First-principles data

cubic V3Co in Pm-3n, cubic, constrained to the V3Ir lattice by MACE-MPA-0 (machine-learned potential) -> lowest optical phonon at the zone centre (negative if imaginary) -29.46 cm⁻¹
trigonal CdZn2Se2Te in P3m1, trigonal by Stillinger-Weber (force field) -> lowest optical phonon at the zone centre (negative if imaginary) 53.44 cm⁻¹
trigonal AlB2N2P in P3m1, trigonal by GGA-PBEsol -> lowest optical phonon at the zone centre (negative if imaginary) 162.1 cm⁻¹
β-elemental tin in I4_1/amd, tetragonal, -2.4% biaxial strain parallel to (001), zero out-of-plane strain by GGA-PBEsol -> lowest optical phonon at the zone centre (negative if imaginary) 49.22 cm⁻¹